LiCu3Al4O8 (space group C2, monoclinic)
functional: GGA-PBE
me*: 0.60 m_0

La4LuSc3O12 (space group P-1, triclinic), uniaxial strain ε = +2% along [001]
functional: r²SCAN
me*: 1.49 m_0

Hf2GeSiO8 (space group I-4m2)
functional: r²SCAN
me*: 0.59 m_0

ordered Sn0.4Si0.6O2 (space group C2, monoclinic), using the Ge2Si3O10 cell parameters
functional: GGA-PBE
me*: 0.88 m_0